First-principles data

With rev-vdW-DF2, we obtain for an ordered monolayer of the phosphonic acid C12H27O3P (R-PO(OH)2 → RPO3H* + H*, R = dodecyl, H* on a surface anion) on bare α-Al2O3(1-102) (4.11 molecules per nm², 1 per cell) a tail gauche bond count of 0 per cell, an avg. no. of bonds to substrate of 2 per molecule and a mean molecule–substrate oxygen–aluminum bond distance of 1.85 Å.
Calculations on wurtzite Al0.67Sc0.33N with Hf on 8.33% of the cation sites and C on 8.33% of the anion sites (stress-free, one quasi-random Al28Sc16Hf4C4N44 cell) with r2SCAN+rVV10 yield an effective coordination of N atoms of 3.8, a mean bond length of nitrogen atoms of 1.970 Å, an effective coordination of C atoms of 4.1 and a mean bond length of carbon atoms of 2.052 Å.
Calculations on an O atom (neighbours Zn at 1.91 Å (which has 4 O), Zn at 1.93 Å (4 O), In at 2.15 Å (5 O); 3.14 Å from the defect) at an O vacancy (charge +2; the missing O was bonded to 1 In and 3 Zn; nearest metals Zn at 2.5 Å, In at 2.8 Å, Zn at 2.9 Å, Zn at 3.0 Å and Zn at 3.1 Å) in amorphous In-Zn-O with In:Zn = 1:2 with DFT-r2SCAN (remark: not checked against measurements; a learned potential made the glass; without the cell's charged background, about 0.2 eV higher per unit of positive charge; with the core hole its sign may differ) yield an O 1s binding energy shift in the initial-state approximation, relative to the O mean in the pristine film of -0.25 eV and an O 1s BE shift (initial state only, same atom, defective minus pristine) of -0.36 eV.
With harmonic transition-state theory on r2SCAN+rVV10//rev-vdW-DF2, we obtain for H$_2$O* → OH* + H* over the clean Al-terminated D023-ZrAl$_3$(110) surface (remark: the same calculation in rev-vdW-DF2 missed its lab check on barriers) a decadic logarithm of the forward rate coefficient in s⁻¹ at 200 °C of 8.9, a decadic logarithm of the forward rate coefficient in s⁻¹ at 300 °C of 9.5, a decadic logarithm of the forward rate coefficient in s⁻¹ at 400 °C of 9.9, a log10 of the reverse rate constant in s⁻¹ at 300 °C, per site at unit coverages of -3.1 and a log10 of the reaction probability per gas-surface collision at 300 °C of -0.4.
Calculations on an O atom (bonded to 1 Ga and 2 Zn; 2.93 Å from the defect) at an O vacancy (charge 0; the missing O was bonded to 1 Ga and 2 Zn; nearest metals Zn at 1.6 Å, Ga at 1.6 Å, Zn at 2.1 Å, Zn at 3.3 Å and Ga at 3.3 Å) in amorphous 1:1:2 indium-gallium-zinc oxide with DFT-r2SCAN (remark: such values missed their lab check; a learned potential made the glass; includes a lasting rearrangement of the glass) yield a ¹⁷O quadrupole coupling constant (C_Q) of 3.82 MHz and an EFG asymmetry parameter η of 0.33.
Calculations on a single Ga atom adsorbed on a suspended 2H-WSe$_2$ monolayer with dielectric-dependent range-separated hybrid r2SCAN (remark: a charge is only barely stable; such values missed their lab check) yield an E(0/-) - E$_{VBM}$ of 2.50 eV, an E$_{CBM}$ - E(0/-) of 0.08 eV and a vacuum-referenced (0/-1) charge transition level of -3.27 eV.
With rev-vdW-DF2, we obtain for CH$_3$O on Cl/Ru(0001) at an Cl precoverage of 5.9 atoms/nm² (1.02 nm² cell) (remark: this method missed its lab check on clean surfaces) an energy of formation from CH$_4$(g), H$_2$O(g) and H$_2$(g) of 0.76 eV and a coverage-induced change in adsorption energy from the clean surface (positive if weaker) of 0.41 eV.
Calculations on W migration by the vacancy mechanism in Au in Fm-3m (on Au's site, paired with a vacancy of Au) with optB86b-vdW on r2SCAN geometries (remark: not checked against measurements) yield an activation energy for migration in three dimensions of 1.71 eV, an E$_{saddle}$,max (solute hops) − E$_{min}$ (solute–vacancy pair) of 1.71 eV and a solute–vacancy binding enthalpy at 0 K (positive when the pair is bound) of 0.05 eV.
With transition-state theory on r2SCAN+rVV10, we obtain for the reaction Ge-Se + H2 → Ge-H + H-Se of one molecule with one Ge-Se bond in amorphous phase of GeSe (at one 2.4 Å bond picked for a low product, with the attacked Ge bonded to 4 Se, and the leaving Se to 2 Ge at an angle of 94° to the bond) (remark: not checked against measurements; a learned potential made the glass; may be several orders of magnitude too high; no tunnelling or back reaction) a log10 of the rate constant in s⁻¹ from the pre-reaction complex at 25 °C of -14.0 and a log10 of the rate in s⁻¹, normalized per bond, at the equilibrium gas loading for 1 bar and 25 °C of -22.7.
With LAK on r2SCAN geometries, we obtain for C-doped AlSb (F-43m, 6.25% of Al sites substituted, 1.1×10²¹ cm⁻³) (periodic array of neutral dopants, at the undoped r2SCAN+rVV10 lattice, no spin-orbit coupling) (remark: not checked against measurements) a computed center of gravity of the majority-spin in-gap impurity band relative to the valence-band maximum of 0.67 eV, a computed bottom of the majority-spin impurity band in the band gap, measured from the valence band maximum of 0.28 eV, a computed energy from the top of the valence band to the top of the majority-spin impurity band within the bandgap of 0.77 eV, a proportion of majority-spin in-gap impurity band states occupied by electrons of 94 %, a C contribution to the majority-spin impurity band in the band gap of 16 % and a weight of the majority-spin in-gap impurity band on the neighbors of C of 51 %.
Calculations on the aqueous conversion of [TiO(C4H6O5)(H2O)4]²⁺ (distorted octahedral, singlet, ligand bound by 1 carboxyl O, protonated at alcohol O and carboxyl O ×2) to [Ti(C4H4O5)(H2O)4]²⁺ (octahedral, singlet, ligand bound by 1 alcohol O and 1 carboxyl O, protonated at carboxyl O) (balanced by liquid water; ligand, in any protonation state: L-malate) with ωB97M-V/SMD//B3LYP-D4 with no outer waters (remark: not checked against measurements) yield a standard ΔG at 25 °C of -6.1 kJ/mol.
Calculations on the reaction Ga* + 3 F* + 2 Si(CH3)3(OCH3)(g) → Ga vacancy + GaF(OCH3)2(g) + 2 SiF(CH3)3(g) at a top Ga atom (originally bonded to 6 F) on sixfold-coordinated site on GaF$_3$(01$\bar{1}$2) (2.01 nm² cell) with r2SCAN+rVV10 (remark: this method missed its lab check on which materials etch) yield an energy change of the overall reaction per etched atom of 4.04 eV.